First-principles data

B3 Ga1 N4 in P-43m, cubic by r2SCAN meta-GGA -> m_e* 0.49 mₑ
Th2S2SeH2 in R-3m, sheet, 1 layer by HSE06+D3(BJ) -> m_e* 0.53 mₑ
Ca1 H6 Ru1 Sr1 in F-43m, cubic by rMS-RPBEl -> m_e* 0.75 mₑ
InAl2GaP3As in Pm by MS2 -> m_e* 0.33 mₑ
Mn2 O6 Ti1 in P-31m, trigonal by PBEsol+U (remark: not the ground state; doubtful) -> m_e* 0.98 mₑ
Au1 Mg1 Rb1 Te2 in Cmme, orthorhombic by DFT (PBEsol) (remark: doubtful) -> m_e* 0.35 mₑ
Mg4 Pb4 S1 Se4 Te3 in P1, triclinic by r2SCAN meta-GGA (remark: doubtful) -> m_e* 0.29 mₑ
SrH2S2 in P-3m1 by r²SCAN+D4 -> m_e* 0.64 mₑ